{"compound": "Ti2As", "space_group": "P31m", "method": "rev-vdW-DF2", "N(E) within ~0.4 eV of EF [states/eV per atom]": 0.992}
{"compound": "Ir5Nb3Ta", "space_group": "Imm2", "method": "r2SCAN+SOC", "remark": "doubtful: the cells may differ in a second way, such as a distortion that only some of them made, so their differences needn't come from the stated change", "N(E) within ~0.4 eV of EF [states/eV per atom]": 0.574}